r2SCAN+D3(BJ) predicts that C18H24N2O4 (P-1) (2 GPa) (remark: doubtful) has a hole mass (harmonic mean over directions) of 1.353 m_e.
LDA predicts that TiS3 (P21/m) (applied [010]–[001] shear of +1.5%) has an energy relative to the unstrained cell of 0.345 meV/atom and a shear stress of 0.419 GPa.
HSE06 gives Rb2Ge3Te5 (C2/m) a calculated band gap of 0.29 eV.
r2SCAN+rVV10+SOC gives CuCsF6 (R-3) (remark: doubtful) a mean electron mass of 3.30 electron masses.